Calculated properties

[r2SCAN+rVV10] CaMnF6 (space group R-3, rhombohedral), +1.5% biaxial strain in the (0001) plane, other dimensions held (remark: doubtful: it relaxed to a cell whose proportions differ from the given one's by over 8%): total magnetic moment per atom = 0.38 μ_B/atom